DFT results

According to rev-vdW-DF2, As in place of one Al atom 4.7 Å below the Al-terminated θ-CuAl2(001) surface has a signed vertical distance of As above the clean slab's top atoms of -4.69 Å, an As displacement from the ideal lattice site of 0.08 Å, a minimum As–Cu interatomic distance of 2.60 Å, a minimum As–Al interatomic distance of 2.62 Å, an AIM atomic charge q_As of -0.79 e and a maximum displacement of the host atoms of 0.11 Å.
According to ωB97M-V//ωB97X-D3(BJ), the reaction ReS(g) → Re(g) + S(g) (remark: not checked against measurements; a ground state's spin is unsure) has a dissociation energy at 0 K of 3.47 eV.